First-principles data

LC-ωPBE-D3(BJ)/SMD//B3LYP-D4 with no outer waters gives the aqueous equilibrium [Ag(C2H3N3)(H2O)2]⁺ + C2H3N3 ⇌ [Ag(C2H3N3)2]⁺ + 2 H2O (ligand, in any protonation state: 1,2,4-triazole) (remark: the same calculation in ωB97M-V/SMD missed its lab check; the method's mean absolute error on like measurements is 10.4 log units) a log10 of the binding constant at 25 °C of 5.3.